Compound; Symmetry; Theory; Remark; Result
O5Sn3Te; Cmc21; r²SCAN+rVV10; -; net spin moment 0.00 μB per atom
Be2Fe4SiW; I4/mcm; r2SCAN; -; net spin moment 1.19 μB per atom
ordered Ta0.5Nb0.5C; R-3m; r2SCAN; -; K0 325 GPa
FeNiO5V; C2/c; r²SCAN+U; -; volume per atom 12.0 Å³ per atom
CrF4Zn; P-1; r²SCAN+U; -; "max. atomic moment 2.41 μB; net magnetization 0.00 T; energy of the lowest non-ferromagnetic order relative to the ferromagnetic state -9 meV per magnetic atom"
NNiTi5; Cmcm; r2SCAN; -; enthalpy of formation -0.70 eV per atom
Cu2RuO3; P-1; r2SCAN; -; "density ρ 6.73 g/cm³; E_compound − E_competing phases 72 meV/atom; E_coh per atom 4.55 eV per atom; Fermi-level density of states 0.09 per eV per atom"
B4NbTh; Cmmm; r2SCAN; -; enthalpy of formation -0.66 eV per atom
Co2GeV; Fm-3m; r2SCAN; -; "max. atomic moment 1.20 μB; net magnetization 0.75 T; abs((N_↑ − N_↓)/(N_↑ + N_↓)) at EF 100 %; energy of the lowest non-ferromagnetic order relative to the ferromagnetic state 94 meV per magnetic atom"
FeHgO3; R-3c; r2SCAN; -; "density ρ 9.26 g/cm³; E_compound − E_competing phases 113 meV/atom; E_coh per atom 3.63 eV per atom; Fermi-level density of states 0.06 per eV per atom"
Sr3SnN; Pm-3m; r²SCAN+rVV10; -; volume per atom 28.3 Å³ per atom
NiO5Pd2; P-3; r²SCAN+U+rVV10; the magnetic order is undecided; "max. atomic moment 1.65 μB; net magnetization 0.09 T; energy of the lowest non-ferromagnetic order relative to the ferromagnetic state -4 meV per magnetic atom"
Al2Mn4MoTa; P4/mmm; r2SCAN; -; K0 121 GPa
Ni4ScSi3; Cmcm; r2SCAN; -; "density ρ 6.06 g/cm³; E_compound − E_competing phases 29 meV/atom; E_coh per atom 5.27 eV per atom; Fermi-level density of states 0.48 per eV per atom"
GaMn2W; Fm-3m; r2SCAN; -; "max. atomic moment 3.26 μB; net magnetization 1.09 T; abs((N_↑ − N_↓)/(N_↑ + N_↓)) at EF 15 %; energy of the lowest non-ferromagnetic order relative to the ferromagnetic state 104 meV per magnetic atom"
Bi2HfNpO12Pa2; Cm; HSE06; -; volume per atom 13.2 Å³ per atom